When monoclinic Al6S7 [P21/m] is calculated with HSE, the calculated band gap is 0.53 eV.